First-principles data

With r2SCAN, we obtain for V_O defect in the interface region of a-SiO₂ on a-InGaZnO₄, interface model 2 (1.3 Å into the amorphous InGaZnO4 from interface 2, total charge +1, reaction: H in the O vacancy → the vacancy + H on a nearby anion) (remark: one path at one site in one model; the products have a lower arrangement; only H's modes are counted, with one too many at the saddle; not checked against measurements) a change in forward barrier height due to zero-point energy, for hydrogen of 0.104 eV, a ZPE correction to the forward barrier (D) of 0.074 eV, a ΔZPE of the reverse barrier with hydrogen of -0.029 eV, a ZPE correction to the reverse activation energy (D) of -0.021 eV, a ZPE correction to the reaction energy (H) of 0.133 eV and a ZPE correction to the reaction energy (D) of 0.094 eV.